First-principles data

Within PBEsol, ordered Hf0.5Zr0.5NiSiGe (Pm) (2:2 superlattice) is found to have a ΔEf of -0.7 eV per atom.

Within r2SCAN, ordered PtGeTe0.5Se0.5 (P2_1) (2:2 superlattice) is found to have a ΔEf of -0.5 eV per atom.